DFT results

Compound & Case & Theory & Remark & Thermochemical reaction threshold ΔE(0 K) [eV] \\
\hline
gas-phase dissociative electron attachment e⁻ + Nb(NtBu)Br → NbBr + NtBu⁻ & - & PBE0-D3(BJ)//ωB97X-D3(BJ) & not checked against measurements & 5.07 \\
gas-phase dissociative electron attachment e⁻ + SiF2(NEtMe) → SiF2 + NEtMe⁻ & - & ωB97M-V//ωB97X-D3(BJ) & not checked against measurements & 1.26 \\
dissociative electron capture by gaseous BF(OH$_2$) to form atomic fluorine and B(OH$_2$)⁻ (a loose cluster of fragments) & - & ωB97M-V//ωB97X-D3(BJ) & not checked against measurements; the neutral has a lower form & 1.94 \\
gas-phase dissociative ionization e⁻ + C3F8 → i-C3F7⁺ + F + 2 e⁻ & parent molecule: octafluoropropane & r2SCAN-D4//ωB97X-D3(BJ) & - & 14.85 \\
gas-phase ion-pair process e⁻ + Ge(SH)$_2$ → Ge(SH)⁺ + SH⁻ + e⁻ & - & CCSD(T)//ωB97X-D3(BJ) & not checked against measurements & 8.33 \\
MgF + Cl⁻ channel of DEA to gaseous MgFCl & - & ωB97M-V//ωB97X-D3(BJ) & not checked against measurements & 1.21 \\
polar dissociation of an isolated SnF$_3$(NH$_2$) molecule to SnF$_3$⁻ and NH$_2$⁺ by electron impact & - & ωB97M-V//ωB97X-D3(BJ) & not checked against measurements & 10.07 \\
dissociative ionization of gaseous SiOClBr into SiOCl + Br⁺ + 2 e⁻ by electron impact & - & B2GP-PLYP-D3(BJ)//ωB97X-D3(BJ) & not checked against measurements & 15.24 \\
gas-phase ion-pair formation e⁻ + Mo(EtCp)(CO)(NO) → Mo(CO)(NO)⁺ + EtCp⁻ + e⁻ & - & B2GP-PLYP-D3(BJ)//ωB97X-D3(BJ) & not checked against measurements; the double hybrid and the other functionals disagree & 11.15 \\
dissociative ionization of gaseous CFCl$_2$I into CFCl$_2$ + I⁺ + 2 e⁻ by electron impact & - & B2GP-PLYP-D3(BJ)//ωB97X-D3(BJ) & this method's mean absolute error is over its lab check's limit & 12.08 \\
gas-phase dipolar dissociation CF$_3$CH$_2$CF$_3$ + e⁻ → CF$_3$CH$_2$⁺ (rearranged) + CF$_3$⁻ + e⁻ & parent molecule: 1,1,1,3,3,3-hexafluoropropane & ωB97M-V//ωB97X-D3(BJ) & not checked against measurements & 11.27 \\
gas-phase dissociative electron attachment e⁻ + SiCl3(OSiMe3) → SiCl3 + OSiMe3⁻ & - & ωB97M-V//ωB97X-D3(BJ) & not checked against measurements & 3.03 \\
gas-phase dissociative ionization e⁻ + B(OEt)2 → B(OEt) + OEt⁺ (rearranged) + 2 e⁻ & - & B2GP-PLYP-D3(BJ)//ωB97X-D3(BJ) & not checked against measurements & 9.93 \\
Nb(NH$_2$) + O⁻ channel of DEA to gaseous NbO(NH$_2$) & - & ωB97M-V//ωB97X-D3(BJ) & not checked against measurements & 5.74 \\
the gas-phase ion-pair formation e⁻ + AsHMe → AsMe⁺ + H⁻ + e⁻ & - & CCSD(T)//ωB97X-D3(BJ) & not checked against measurements & 10.76 \\
gas-phase ion-pair formation e⁻ + Ru(allyl)(cod) → Ru(allyl)⁻ + cod⁺ + e⁻ & cod: 1,5-cyclooctadiene & ωB97M-V//ωB97X-D3(BJ) & not checked against measurements; a ground state's spin is unsure; spin-contaminated; lacks the spin-orbit correction & 11.19 \\
gas-phase dissociative electron attachment e⁻ + Mo(EtCp)2H → Mo(EtCp)H + EtCp⁻ & - & ωB97M-V//ωB97X-D3(BJ) & not checked against measurements; a ground state's spin is unsure & 3.33 \\
gas-phase DEA pathway from SiCl$_3$(O$_2$CH) to the fragment anion O$_2$CH⁻ and its neutral counterpart SiCl$_3$ & - & B2GP-PLYP-D3(BJ)//ωB97X-D3(BJ) & not checked against measurements & 1.54 \\
gas-phase ion-pair formation e⁻ + C6H6 → Ph⁺ + H⁻ + e⁻ & parent molecule: benzene & B2GP-PLYP-D3(BJ)//ωB97X-D3(BJ) & not checked against measurements & 12.43 \\
the gas-phase dissociative electron attachment e⁻ + SnMe4 → SnMe3 + CH3⁻ & - & ωB97M-V//ωB97X-D3(BJ) & not checked against measurements & 2.95 \\
gas-phase dissociative electron attachment e⁻ + BMe2(NHMe) → BMe2⁻ + NHMe & - & CCSD(T)//ωB97X-D3(BJ) & not checked against measurements & 5.44 \\
gas-phase dissociative ionization e⁻ + SiF(NMe2)3 → Si(NMe2)3 + F⁺ + 2 e⁻ & - & ωB97M-V//ωB97X-D3(BJ) & not checked against measurements & 24.51 \\
Ir(OH)$_2$ + O⁻ channel of DEA to gaseous IrO(OH)$_2$ & - & ωB97M-V//ωB97X-D3(BJ) & not checked against measurements; includes a large, rough spin-orbit shift; a ground state's spin is unsure; spin-contaminated & 3.13 \\
gas-phase ion-pair formation e⁻ + RhCp(CO)(py) → Rh(CO)(py)⁺ + Cp⁻ + e⁻ & py: pyridine & ωB97M-V//ωB97X-D3(BJ) & not checked against measurements; a ground state's spin is unsure & 7.60 \\
gas-phase ion-pair formation e⁻ + Nb(NtBu)H3 → Nb(NtBu)H2⁺ (rearranged) + H⁻ + e⁻ & - & r2SCAN-D4//ωB97X-D3(BJ) & not checked against measurements; a ground state's spin is unsure & 9.31 \\
the gas-phase dissociative ionization e⁻ + AsPhCl2 → AsCl2 + Ph⁺ + 2 e⁻ & - & ωB97M-V//ωB97X-D3(BJ) & not checked against measurements & 11.18 \\
gas-phase ion-pair formation e⁻ + SiMeCl → SiMe⁺ + Cl⁻ + e⁻ & - & B2GP-PLYP-D3(BJ)//ωB97X-D3(BJ) & not checked against measurements & 7.92 \\
gas-phase dissociative electron attachment e⁻ + TaF5(NCMe) → TaF4(NCMe) + F⁻ & NCMe: acetonitrile & ωB97M-V//ωB97X-D3(BJ) & not checked against measurements & 2.86 \\
the gas-phase dissociative electron attachment e⁻ + MnBr2 → MnBr + Br⁻ & - & ωB97M-V//ωB97X-D3(BJ) & not checked against measurements & 0.71 \\
gas-phase dissociative electron attachment e⁻ + ZnMe(OPh) → ZnMe + OPh⁻ & - & ωB97M-V//ωB97X-D3(BJ) & not checked against measurements & 0.97 \\
the gas-phase dissociative electron attachment e⁻ + TiCpH → TiH⁻ + Cp & - & ωB97M-V//ωB97X-D3(BJ) & not checked against measurements & 3.70 \\
gas-phase dissociative ionization e⁻ + MoCp2Me2 → MoCpMe2 + Cp⁺ + 2 e⁻ & - & ωB97M-V//ωB97X-D3(BJ) & not checked against measurements; a ground state's spin is unsure & 11.96 \\